Within PBE, tetragonal ordered Cs0.5Rb0.5 in P4/mmm, No. 123 (-1.2% biaxial strain in the (001) plane) is found to have a lowest optical phonon frequency at Γ (imaginary shown as negative) of 36.57 cm-1.

CuAu-type CuInSe2 (+2% biaxial strain in the (001) plane, other dimensions held) was studied in PBEsol+D3, where its lowest optical phonon frequency at Γ (imaginary shown as negative) equals 52.51 cm-1.

A sheet of TaS2 (+2% biaxial strain in its plane) was studied in PBEsol, where its lowest optical phonon frequency at Γ (imaginary shown as negative) equals 217.4 cm-1.

Within PBEsol, tetragonal Ca1 O3 Ti1 in P4mm, No. 99 is found to have a lowest optical phonon frequency at Γ (imaginary shown as negative) of 138.8 cm-1, a mean electronic dielectric constant ε∞ of 5.436, a directionally averaged long-wavelength refractive index of 2.332 and a signed birefringence (nε − nω) of -0.134. When Ca1 O3 Ti1 (Pnma) is measured, the electronic permittivity is 6 (from n squared) and the refractive index is 2.35 (average over directions). When Ca1 O3 Ti1 (perovskite, Pnma) is measured, the size of the birefringence is 0.017 (at 589 nm).

Al1 As1 (-1% biaxial strain in the (001) plane) was studied in PBE, where its lowest optical phonon frequency at Γ (imaginary shown as negative) equals 349.5 cm-1.

Within SevenNet-l3i5 (machine-learned potential), orthorhombic Al1 As3 Ga2 in Imm2, No. 44 (+2% biaxial strain in the (001) plane, other dimensions held) is found to have a lowest optical phonon frequency at Γ (imaginary shown as negative) of 85.99 cm-1.

wurtzite MgO in P63mc was studied in PBEsol, where its lowest optical phonon frequency at Γ (imaginary shown as negative) equals 191.8 cm-1 and its mean electronic dielectric constant ε∞ equals 3.010. Experimentally, MgO (phase not stated) has an electronic permittivity of 2.95 (optical frequencies).

Within PET-OMat-S (machine-learned potential), cubic Al3 Rh1 in Pm-3m, No. 221 (-1% uniaxial strain along [111]) is found to have a lowest optical phonon frequency at Γ (imaginary shown as negative) of 120.8 cm-1.

orthorhombic FeSe2 (+2% biaxial strain in the (010) plane, other dimensions held) was studied in PBE, where its lowest optical phonon frequency at Γ (imaginary shown as negative) equals 140.5 cm-1.

Within PBE, KInSn in F-43m is found to have a lowest optical phonon frequency at Γ (imaginary shown as negative) of 100.8 cm-1.

Within PET-OMat-S (machine-learned potential), Ni2Cu3Co3 in P-6m2 is found to have a lowest optical phonon frequency at Γ (imaginary shown as negative) of -71.96 cm-1.

Within LDA, SnHfO4 in Cmmm (on the lattice of SnGeO4) is found to have a lowest optical phonon frequency at Γ (imaginary shown as negative) of -167.4 cm-1.